Simulation summary

rhombohedral Hf1 S6 Sn2 (R-3); r2SCAN+D3(BJ); lowest optical phonon frequency at Γ (imaginary shown as negative) 33.01 cm^-1
triclinic F5 N2 P1 (P1), at 3 GPa; OFR2; calculated lowest direct bandgap 7.437 eV
stannite Cu2MnSnS4 (I-42m), +0.5% biaxial strain in the (110) plane; PBEsol; atomic volume 19.7 A^3/atom
Cd3Zn2Se3Te2 (Cm); r2SCAN+D4 (remark: doubtful: it includes the strain energy of another functional's geometry); enthalpy of formation -0.66 eV/atom